Calculated properties

We ran DFT (r2SCAN) on Cu2PtPd [Fm-3m] and found that its Cu d-band centre (occupied states only) is -2.11 eV.
When Pd4Pt3Cu4 [Immm] is calculated with DFT (r2SCAN), the Cu d-band centre (occupied states only) is -2.20 eV.
When Sn4Cu4Ho3 [C2/m] is calculated with DFT (r2SCAN), the Cu d-band centre (occupied states only) is -3.24 eV.
When Cu4Zr3Si4 [Immm] is calculated with DFT (r2SCAN), the Cu d-band centre (occupied states only) is -4.22 eV.
We ran DFT (r2SCAN) on Pt2CuCd [P4/mmm] and found that its Cu d-band centre (occupied states only) is -2.25 eV.